DFT results

[HSE06] Al6Fe4IrRu (I4/mmm, tetragonal) (remark: doubtful: the cell and its end members may not have kept one structure): mixing energy relative to Fe2IrAl3 and Fe2RuAl3 in the P4/mmm structure = -8.159 meV per atom